First-principles data

According to PBEsol, the band of the bend of CH bonded to two C and Ru (mixed with the C-C stretch of CH bonded to two C and Ru; the highest in wavenumber of 3 such; 2 modes per cell) at the reacting site before the step O-H* + O-Ru(EtCp)* → (O)2Ru* + EtCpH (earlier: Ru(EtCp)(dmpd) binds at O-H and loses dmpd as Hdmpd; dmpd = 2,4-dimethylpentadienyl) on a-SiO2 with 4.1 surface OH sites per nm² (1.5 nm² cell) (remark: not checked against measurements; one small patch, and a learned potential made the glass; rough, from few k-points) has a sum of the two in-plane components of the infrared intensity per cell of 2.7 km/mol.